CaYAgSe3 (P21/m) | r2SCAN | average second-order on-site IFC of Ag atoms: 72 N/m | average second-order on-site IFC of Ca atoms: 47 N/m | average second-order on-site IFC of Y atoms: 116 N/m | average second-order on-site IFC of Se atoms: 89 N/m
C7H6N4Zn (C2/c) | r²SCAN+rVV10 | average second-order on-site IFC of Zn atoms: 203 N/m | average second-order on-site IFC of C atoms: 803 N/m | average second-order on-site IFC of N atoms: 636 N/m | average second-order on-site IFC of H atoms: 226 N/m